Fe₃NiN [No. 221] by r2SCAN => enthalpy of formation -0.05 eV per atom
RhPd₅ [No. 123] by r2SCAN+rVV10 => K_0 202 GPa
Sc₃ZrN₄ [No. 65] by r2SCAN => magnetic moment 0.00 μB per atom
Rh₇Te₁₀ [No. 2] by r2SCAN => enthalpy of formation -0.43 eV per atom
Cu3Ge [Pm-3m] by r2SCAN => K_0 144 GPa
Nd3Cu4Ge4 [Immm], (114) surface by PBEsol => specific surface energy 1.31 J m⁻²
LiTaO₂ [No. 194], native Li interstitial by r2SCAN => excess volume of the cell with one added Li atom over the pristine cell 7.3 Å3, change in total magnetization of the cell upon insertion of one Li atom 0.00 μB
CaNb₂Ir₂ [No. 139] by r2SCAN => calculated energy gap 0.00 eV
InSbS₃ [No. 36] by DD-RSH-CAM with spin-orbit coupling => calculated energy gap 1.10 eV
TaBSe [No. 63] by r2SCAN+rVV10 => magnetic moment 0.00 μB per atom
Pt₃Be₂Zn [No. 123] by r2SCAN => atomic volume 12.3 A^3/atom
Ca2P2Se6 [P21/c] by HSE06 => calculated direct gap E_g^dir 3.21 eV, calculated E_g^SOC 3.17 eV
KLa2Se3 [P-3m1] by r2SCAN+rVV10 => ρ 5.04 g/cm3, signed distance to the hull of all other phases (positive above) 16 meV atom⁻¹, atomisation energy per atom 5.05 eV per atom, DOS(E_F) 0.31 per eV per atom
Mn₆Co₅In [No. 65] by r2SCAN => magnetic moment 2.31 μB per atom
D023 MnPd₃, neutral Mn monovacancy, Mn-rich by r2SCAN => formation energy E_f 2.72 eV
Mn₂FeCo [No. 216] by the study of a magnetic slab (r2SCAN) => bulk-to-surface increase in magnetic moment Δμ of the most strongly magnetic species 0.37 μB
NbWO5 [C2/c], (100) surface by r2SCAN+U => adsorption energy for H₂O bound to a cationic metal or metalloid centre -1.18 eV, adsorption energy for CO bound to a cationic metal or metalloid centre -0.51 eV, cation-site adsorption energy of CO relative to that of H₂O 0.68 eV
Ta₄Ru [No. 87] by r2SCAN+rVV10 => ρ 16.25 g/cm3, signed distance to the hull of all other phases (positive above) 8 meV atom⁻¹, atomisation energy per atom 8.19 eV per atom, DOS(E_F) 0.56 per eV per atom
YCoAsO [No. 129] by r2SCAN => ρ 6.48 g/cm3, signed distance to the hull of all other phases (positive above) 11 meV atom⁻¹, atomisation energy per atom 5.61 eV per atom, DOS(E_F) 0.24 per eV per atom
Hf6Co7Al16 [Fm-3m], (110) surface by r2SCAN => specific surface energy 2.06 J m⁻²
BaLa₂Ru [No. 59] by r2SCAN => ρ 5.53 g/cm3, signed distance to the hull of all other phases (positive above) 36 meV atom⁻¹, atomisation energy per atom 4.25 eV per atom, DOS(E_F) 0.59 per eV per atom
La₂InO₂ [No. 139] by r2SCAN => ρ 5.93 g/cm3, signed distance to the hull of all other phases (positive above) 20 meV atom⁻¹, atomisation energy per atom 5.85 eV per atom
Na₄OBr₂ [No. 139] by HSE06 => calculated direct gap E_g^dir 3.51 eV, calculated E_g^SOC 3.49 eV
WNiP2 [P63/mmc] by r2SCAN => shear modulus G 122 GPa, E-modulus 305 GPa